Pd$_{6}$CoAl$_{2}$ (#69); r2SCAN+rVV10 (remark: doubtful: it includes the strain energy of another functional's geometry); formation energy from the elements: -0.53 eV/atom
SrMgF4 (I41/a); SevenNet-l3i5 (machine-learned potential); formation energy from the elements: -3.73 eV/atom
Au$_{5}$Ge (#155); optB88-vdW; formation energy from the elements: 0.04 eV/atom
Ti5Mo4Fe (P4/mmm); r²SCAN; formation energy from the elements: -0.03 eV/atom
In$_{2}$Ga$_{5}$N$_{5}$Sb$_{2}$ (#160); r²SCAN; formation energy from the elements: -0.15 eV/atom
Hg6S3SeTe2 (Cm); r²SCAN (remark: doubtful: it includes the strain energy of another functional's geometry); formation energy from the elements: -0.17 eV/atom
Hf$_{3}$BN$_{2}$ (#71); vdW-DF-cx; formation energy from the elements: -1.73 eV/atom
MgRhCuZn (#47); optPBE-vdW; formation energy from the elements: -0.35 eV/atom
LaIr$_{2}$Zn$_{2}$ (#139); SCAN (remark: doubtful: it includes the strain energy of another functional's geometry); formation energy from the elements: -0.42 eV/atom
Ba$_{2}$Ca$_{2}$AsBiS (#107); MACE-MPA-0+D3(BJ) (machine-learned potential); formation energy from the elements: -1.37 eV/atom
MgLi$_{2}$SiS$_{4}$ (#1); PET-MAD-S 1.6 (machine-learned potential); formation energy from the elements: -1.25 eV/atom
ordered ZnGa$_{0.5}$Al$_{0.5}$ (#51); LDA (remark: doubtful: it includes the strain energy of another functional's geometry); formation energy from the elements: 0.03 eV/atom